Computed values

According to r2SCAN, triclinic Au1 In3 O6 [#2] has a shear modulus of 62.0 GPa, a Young's modulus of 166 GPa, a Poisson ratio of 0.34, a density of 8.56 g/cm³, a hydrostatic bulk modulus of 166 GPa and a universal anisotropy index of 1.2.